| Formula | Symmetry | Case | Functional | Remark | Result |
|---|---|---|---|---|---|
| InGa3P3As | P3m1 | neutral missing P atom (v(P)) (next to 1 Ga and 3 In), supercell of 32 atoms | PBEsol | doubtful: the moment doesn't fit the electron count, so bands are partly filled on this k-mesh | total spin magnetic moment of the cell 0.665 μB; maximum local spin moment 0.072 μB |
| Ga2NAs | P-4m2 | neutral N self-interstitial (N(i)), supercell of 32 atoms | PBE+D3(BJ) | doubtful | total spin magnetic moment of the cell 0.925 μB |